DFT results

α-Al$_{2}$O$_{3}$ (0001) (hydroxylated, bridging OH: 15.3 nm⁻²), Si atom (in H2ISi; bonded to 2 H and I, and to O of the surface) of the adsorbed product of the step O-H* + SiH2I2 → O-SiH2I* + HI, coverage 0.73 per nm²
functional: r²SCAN ΔSCF on r²SCAN+rVV10 geometries
remark: its lab check passed, but had no case like this; the product may have lower forms
Si 2p3/2 binding energy (referenced to the vacuum level of the adsorbate-free surface, calibrated to one measured line): 105.88 eV

TiN(001)–amorphous ZrO$_{2}$–TiN(001) junction, N atom (bonded to 6 Ti at 2.11 to 2.13 Å; 4.2 Å into the electrode from the electrode's outer plane) in a stack
functional: PBEsol ΔSCF on r²SCAN geometries
remark: atoms' shifts narrowly missed their lab check; one small model of the interface; the stack has a lower, rebuilt form
E$_{B}$(N 1s) relative to E$_{F}$, calibrated to one measured peak: 397.41 eV
N 1s core-level shift relative to the mean binding energy inside the electrode: 0.02 eV
nitrogen 1s binding energy shift excluding final-state screening, measured from the average line inside the electrode: 0.02 eV
final-state contribution to the N 1s core-level shift relative to the mean line inside the electrode: 0.00 eV

substrate-free MoS2 monolayer with sulfur vacancies on 1/16 of its top-face S sites and adsorbed AlCl3, molecularly adsorbed at 0.72 per nm²
functional: ωB97M-V//r²SCAN+rVV10
remark: not checked against measurements
E$_{ads}$ (vs. ½ Al$_{2}$Cl$_{6}$): -0.23 eV

2H-WSe2 (P63/mmc) with P on 1.56% of the Se sites (5.0×10²⁰ cm⁻³), bulk layered crystal, periodic array of neutral dopants, at the undoped r2SCAN+rVV10 lattice, no spin-orbit coupling
functional: TASK on r²SCAN+rVV10 geometries
remark: not checked against measurements; the sampled k-points may miss some valleys
Fermi energy below the valence band edge for jellium doping of the pure host to the same hole density: 0.265 eV